Calculated properties

Crystal, Space group, System, Functional, Remark, Result
strontium nickel silicide (SrNi2Si), Pmmn, "neutral antisite Si on the Ni sublattice, 32-atom cell", DFT (LDA), -, electronic DOS in a window of about ±0.4 eV centered on the Fermi energy 0.510 states/eV per atom
Cd2BeSeTe2(0 1 0) surface, Imm2, 8.5 Å film, DFT-HSE06, -, γ_surf 0.27 J m⁻²
Cr-Ir compound CrIr, P4/mmm, "(1 1 0) surface, 5.6 Å film", TASK, -, calculated energy band gap 0.00 eV
W-Pt-Au compound WPtAu, P4/nmm, "(1 1 0) surface, 9.8 Å film", DFT-HSE06, -, work function 4.82 eV
lithium palladium bromide (Li2PdBr6), P-31m, "two-dimensional crystal, 3 layers", SevenNet-l3i5+D3(BJ) (machine-learned potential), -, cleavage energy 0.23 J m⁻²
calcium phosphide (CaP4), P21/c, -, HISS, -, electron effective mass m* 0.70 m_e
orthorhombic LaYO3, Pnma, "Ca substituting for Y, 1 in 8", DFT-HSE06, "doubtful: the run may have ended in a false, metastable or unconverged electronic or spin state", maximum atom-resolved spin moment 0.128 μB
magnesium silver indium telluride (Mg2AgInTe4), I-42m, -, r2SCAN+rVV10, -, calculated largest spacing between adjacent energy levels near the Fermi level 1.650 eV; calculated E_gap (HOMO-LUMO) 1.650 eV
chalcopyrite GaCuS2, I-42d, "Ge-on-Ga substitution, 1 in 8", DD-RSH-CAM, -, calculated E_gap (HOMO-LUMO) 0.000 eV
KBaSb, P63/mmc, -, DFT-PBEsol, -, atomic volume 37.4 A^3/atom
Pd2Te2SeS, P3m1, -, rVV10, -, lowest Γ-point phonon frequency excluding acoustic modes (imaginary reported as negative) 39.71 cm-1
Ca4Sb2S, I-42d, "Te-on-Sb substitution, 1 in 8", vdW-DF, doubtful, total spin moment m_s of the cell 0.000 μB; maximum atom-resolved spin moment 0.000 μB
LuPd2Si, Pnma, "Sb substituting for Si, 1 in 8", DFT-PBEsol, -, electronic DOS in a window of about ±0.4 eV centered on the Fermi energy 0.390 states/eV per atom
AlB2-type VB2, P6/mmm, "Ni substituting for V, 1 in 8", rMS-RPBEl, doubtful: it includes the strain energy of another functional's geometry, ΔE_sub 2.93 eV
LiNbO3-type MgTiO3, R3c, "W substituting for Mg, 1 in 8", r2SCAN+D3(BJ)-ATM, -, total spin moment m_s of the cell 2 μB
lutetium thallium carbide (Lu3TlC), Pm-3m, "La-on-Lu substitution, 1 in 24", HSE12s, -, electronic DOS in a window of about ±0.4 eV centered on the Fermi energy 0.120 states/eV per atom